Computed values

## monoclinic BiSbTe$_3$ (space group #10), interstitial chromium (Cr$_\text{i}$), ordered phase of the alloy
DD-RSH-CAM results
nearest-neighbor Cr-Te distance (charge state +2): 2.88 Å
nearest-neighbor Cr-Te distance (charge state +1): 2.93 Å